crystal; space group; method; remark; energy of mixing from BaPd2P4 and BaNi2P4 in the I4/mmm structure [meV/atom]
Ba₂NiPd₃P₈; P4̄m2, No. 115; OFR2; doubtful: it includes the strain energy of another functional's geometry; 7.379